PET-OMAD-S (machine-learned potential) gives tetragonal GeSb2Te4 (space group I-4m2) (remark: doubtful: it includes the strain energy of another functional's geometry) an energy relative to the R3m structure of 107.1 meV/atom. DFT (PBEsol) gives CaCu2SnSe4 (space group I-4) a lattice constant a of 5.817 Å, a lattice constant c of 12.00 Å, a density of 4.923 g/cm³ and a mean distance to the nearest neighbour of 2.481 Å. DFT (PBE) predicts that monoclinic Cd4SSeTe2 (space group Pm) has a mean electron effective mass of 0.07 electron masses. AM05 gives a nanosheet of Sn2S3Se (remark: doubtful) an electron affinity of 5.12 eV.